r2SCAN gives a substitutional Zn impurity at the Al site in Sc₄InAl₂N₇ (scandium indium aluminum nitride) (space group R3̄m, no. 166) (x_Zn = 25%) (remark: doubtful: the result may have an error that comes from the set-up or the analysis) a mean distance from the doped site to its 6 nearest neighbours of 2.341 Å.
HSE06 gives the (010) surface of LaPd2Sn2 (space group C2/m) (10.2 Å film) (remark: doubtful: it includes the strain energy of another functional's geometry) a surface energy of 1.2 J/m².